HSE06 gives Cs2 H2 S1 Se1 in Pm, #6 a calculated lowest direct band-gap energy E_dir of 3.932 eV.
PBEsol gives Zr6CuP2 in P-62m (remark: without LO-TO splitting) a highest phonon wavenumber at q = 0 (without LO–TO splitting) of 309 cm⁻¹.
r²SCAN predicts that Ac1 As1 N3 P1 Zn2 in Cm, #8 (remark: doubtful) has a hole conductivity effective mass (directional harmonic mean) of 0.389 m_0.
PBEsol+DMFT gives C4 Cu1 Ga1 N4 in P-43m, #215 (-0.75% [111] uniaxial strain) a largest long-lived d-shell local moment in the paramagnetic state of 0.006 μB and a maximum equal-time d-shell moment of 0.353 μB.
PBEsol predicts that ε1-Cu3Ge in Pmmn (-1% uniaxial strain along [001]) has a lowest q = 0 optical phonon frequency ν_opt (minus sign if imaginary) of 108.6 cm⁻¹.
PBEsol gives Nb2ZnC (niobium zinc carbide) in P6_3/mmc, #194 (-1% biaxial strain parallel to (10-10)) an atomic volume of 14.0 Å³/atom.
PET-OMAD-S (machine-learned potential) predicts that Zr2AlN in R-3m has an enthalpy of formation of -1.20 eV per atom.
r²SCAN predicts that MgZn2In2O6 (magnesium zinc indium oxide) in R3m, #160 (+1% biaxial strain parallel to (11-20)) has a lowest q = 0 optical phonon frequency ν_opt (minus sign if imaginary) of 56.10 cm⁻¹, a mean clamped-ion dielectric constant of 4.084 and a direction-averaged n(0) of 2.021.
PBEsol gives ScAlO3 (scandium aluminum oxide) in P2_1/m, #11 (-1.5% biaxial strain parallel to (100)) (remark: without LO-TO splitting) a highest phonon wavenumber at q = 0 (without LO–TO splitting) of 804 cm⁻¹.
MACE-MPA-0 (machine-learned potential) gives YCu2Al3 in P6/mmm (+4.5% shear strain between [0001] and [11-20]) (remark: without LO-TO splitting) a highest phonon wavenumber at q = 0 (without LO–TO splitting) of 418 cm⁻¹.
r²SCAN gives CrP (chromium phosphide) in Cmcm, #63 a lowest q = 0 optical phonon frequency ν_opt (minus sign if imaginary) of 123.5 cm⁻¹.
PET-OMAD-S (machine-learned potential) gives As4 Be1 Cd1 Ge2 in I-4, #82 (remark: without LO-TO splitting) a highest phonon wavenumber at q = 0 (without LO–TO splitting) of 487 cm⁻¹.
MACE-MPA-0 (machine-learned potential) predicts that Zn2TiO4 in C2/m has an enthalpy of formation of -2.20 eV per atom. Experimentally, Zn2TiO4 (spinel, Fd-3m) has a formation enthalpy of -1652.1 kJ/mol (298.15 K).
MACE-MPA-0 (machine-learned potential) predicts that Pb3CdSn2Se6 (lead cadmium tin selenide) in Amm2, #38 has a lowest q = 0 optical phonon frequency ν_opt (minus sign if imaginary) of -44.60 cm⁻¹.
SevenNet-l3i5 (machine-learned potential) gives YPdGa6 in P4/mmm an enthalpy of formation of -0.44 eV per atom.
r²SCAN predicts that intermetallic ZrIn6 in Fm-3m, #225 has an electrical resistivity at 300 K of 37.7 μΩ·cm.